Computed values

| Crystal | Case | Theory | Highest occupied level relative to vacuum on the atom side [eV] | Lowest unoccupied level relative to vacuum on the atom side [eV] |
|---|---|---|---|---|
| Ta adatom on free-standing 1H-WSe2 monolayer with a WSe_3 vacancy cut from the upper face, one W removed with three of its Se neighbours | relaxed adsorption geometry, approach from above, periodic sheet of 77 atoms | HSE06+rVV10 on r2SCAN+rVV10 geometries | -5.32 | -4.70 |